DFT results

MnZn₆ (space group Fm3̄m) by r2SCAN meta-GGA => interband ε2 (0.5 eV) 46, interband ε2 (0.75 eV) 42, interband ε2 (1 eV) 47, interband ε2 (1.25 eV) 64, interband ε2 (1.5 eV) 45, interband ε2 (2 eV) 29